Simulation summary

## AlN, Ga migration by the vacancy mechanism, wurtzite, on Al's site, paired with a vacancy of Al, charge -3
RPA+ on r²SCAN's orbitals results
remark: this method missed its lab check
migration barrier in the (0 0 1) plane: 2.16 eV

## ordered zincblende Si0.5Ge0.5, interstitial Ni (Ni_i) diffusion, neutral
HSE results
barrier to long-range migration in 3D: 0.39 eV

## GaP, Cu migration by the interstitial mechanism, zinc-blende, charge +1
RPA+ on HSE06's orbitals results
barrier to long-range migration in 3D: 0.42 eV

## orthorhombic nickel monosilicide (Pnma), W–vacancy pair moving on the Ni sublattice
r²SCAN results
[0 1 0] migration barrier: 2.19 eV
highest solute-jump saddle-point energy E_sp: 2.19 eV
upper bound on the 3D migration barrier: 2.60 eV

## orthorhombic yttrium(III) fluoride, interstitial Cu (Cu_i) diffusion, +1 charge state
CCSD(T) embedded in RPA+ results
remark: this method missed its lab check
[0 1 0] migration barrier: 0.76 eV

## β-trisilicon tetranitride, interstitial H (H_i) diffusion, -1 charge state
RPA+ on HSE06's orbitals results
remark: this method missed its lab check
[0 0 1] migration barrier: 0.63 eV

## rocksalt tantalum(IV) carbide (Fm-3m), interstitial F (F_i) diffusion
r²SCAN results
E_mig for 3D diffusion: 1.25 eV

## indium monophosphide, interstitial Sb (Sb_i) diffusion, +1 charge state
RPA+ on r²SCAN's orbitals results
barrier to long-range migration in 3D: 0.96 eV

## GeO2, Pd migration by the interstitial mechanism, α-quartz, charge 0
r²SCAN results
remark: this method missed its lab check
[0 0 1] migration barrier: 0.44 eV

## ZrO2, In migration by the interstitial mechanism, monoclinic, charge +1
RPA+ on r²SCAN's orbitals results
remark: this method missed its lab check
migration barrier in the (1 0 0) plane: 2.15 eV

## In2O3, Fe migration by the interstitial mechanism, bixbyite, charge +3, unpaired electrons: 5
RPA+ on r²SCAN's orbitals results
remark: this method missed its lab check
barrier to long-range migration in 3D: 1.17 eV

## ZnSe, Ga migration by the interstitial mechanism, zinc-blende, charge +1
HSE results
remark: this method missed its lab check
barrier to long-range migration in 3D: 0.77 eV

## hexagonal boron nitride, interstitial Zn (Zn_i) diffusion, neutral
r²SCAN results
remark: this method missed its lab check
migration barrier in the (0 0 1) plane: 0.04 eV

## corundum aluminum(III) oxide, interstitial Co (Co_i) diffusion, +3 charge state
RPA+ on HSE06's orbitals results
remark: At the highest saddle the closed shell isn't the lowest electronic state; If the spin changes on the way, to 4 unpaired electrons, the barrier in r2SCAN in the smaller cell could be as low as 4.15 eV; If the spin changes on the way, to 2 unpaired electrons, the barrier in r2SCAN could be as low as 3.87 eV; If the spin changes on the way, to 2 unpaired electrons, the barrier in HSE06 could be as low as 3.60 eV; this method missed its lab check
[0 0 1] migration barrier: 4.57 eV

## InGaAs2, Se migration by the vacancy mechanism, ordered zinc-blende, on As's site, paired with a vacancy of As, charge +2
r²SCAN results
remark: The guest and the vacancy have formal charges of one sign, so they may repel, and be kept together only by the definition; this method missed its lab check
migration barrier in the (0 0 1) plane: 2.46 eV

## zinc telluride, interstitial H (H_i) diffusion, -1 charge state
HSE results
remark: this method missed its lab check
barrier to long-range migration in 3D: 1.00 eV

## zincblende zinc monosulfide (F-43m), Cd–vacancy pair moving on the Zn sublattice, -2 charge state
r²SCAN results
E_mig for 3D diffusion: 1.39 eV
highest solute-jump saddle-point energy E_sp: 0.76 eV

## orthorhombic disilicon dinitride oxide (Cmc2_1), interstitial C (C_i) diffusion, neutral
HSE results
remark: At the highest saddle the closed shell isn't the lowest electronic state
E_mig for 3D diffusion: 3.59 eV

## omega-phase titanium, Ti vacancy diffusion, path: the easiest
r²SCAN on a learned potential's paths results
diffusion energy barrier: 0.29 eV

## germanium, interstitial Ag (Ag_i) diffusion, +1 charge state
r²SCAN results
E_mig for 3D diffusion: 0.25 eV

## YPt2B (P6_222), interstitial Pt (Pt_i) diffusion, path: the easiest
r²SCAN on a learned potential's paths results
diffusion energy barrier: 0.37 eV

## MnSc3S6 (R3), S migration by the vacancy mechanism, path: the easiest
r²SCAN on a learned potential's paths results
diffusion energy barrier: 0.80 eV

## SiC, O migration by the vacancy mechanism, 4H, on C's site, paired with a vacancy of C, charge 0
r²SCAN results
remark: this method missed its lab check
migration barrier in the (0 0 1) plane: 3.25 eV

## Ba3SiO5 (I4/mcm), Ba migration by the vacancy mechanism, charge: 2, path: the easiest
HSE06 on a learned potential's paths results
diffusion energy barrier: 1.14 eV

## rhombohedral lithium metatantalate, interstitial Ni (Ni_i) diffusion, neutral
CCSD(T) embedded in RPA+ results
remark: this method missed its lab check
migration barrier in the (0 0 1) plane: 0.68 eV

## Mo5As4 (I4/m), Mo migration by the vacancy mechanism, path: the easiest
r²SCAN on a learned potential's paths results
diffusion energy barrier: 3.05 eV

## rhombohedral yttrium oxide fluoride (R-3m), Ca–vacancy pair moving on the Y sublattice, -4 charge state
HSE results
remark: The guest and the vacancy have formal charges of one sign, so they may repel, and be kept together only by the definition
migration barrier in the (0 0 1) plane: 3.15 eV
highest solute-jump saddle-point energy E_sp: 2.83 eV

## Sc2O3 (Ia-3), B migration by the interstitial mechanism, bixbyite, charge +3
HSE results
E_mig for 3D diffusion: 2.34 eV

## aluminium arsenide, interstitial F (F_i) diffusion, -1 charge state
HSE results
E_mig for 3D diffusion: 1.35 eV

## ZnO, Cu migration by the interstitial mechanism, wurtzite, charge +1
CCSD(T) embedded in RPA+ results
remark: this method missed its lab check
migration barrier in the (0 0 1) plane: 0.34 eV

## ordered InSb0.125As0.875 (F-43m), interstitial In (In_i) diffusion, path: the easiest
r²SCAN+rVV10 on a learned potential's paths results
diffusion energy barrier: 0.51 eV

## elemental silicon, Ge–vacancy pair moving on the Si sublattice, neutral
CCSD(T) embedded in RPA+ results
remark: HSE06's own value at that k-point differs by 0.33 eV from that with the cell's usual sampling, so the defect's levels disperse or its state differs; The program warned of gap_may_close; The program warned of embedding_orbital_count_uncertain and gap_may_close; this method missed its lab check
barrier to long-range migration in 3D: 0.50 eV